Within PBE, the beta-AlGaO$_{3}$ (100) surface (thickness t = 17.7 Å) is found to have a surface energy of 0.63 J m⁻². the KNbS$_{2}$ (11$\bar{2}$0) surface in P6$_{3}$/mmc, #194 (thickness t = 8.5 Å) was studied in PBEsol, where its surface energy equals 1.14 J m⁻². A (110)-oriented surface of aluminum nitride (AlN) in F$\bar{4}$3m, #216 (thickness t = 7.7 Å) was studied in PBE (remark: doubtful: it includes the strain energy of another functional's geometry), where its surface energy equals 2.30 J m⁻². Experiment gives ZnSe (F-43m) a surface energy of 0.6 J/m² ((110) face, fracture energy, fracture experiments). the 2H-zinc(II) selenide (10$\bar{1}$0) surface (thickness t = 10.3 Å) was studied in PBEsol, where its surface energy equals 0.37 J m⁻².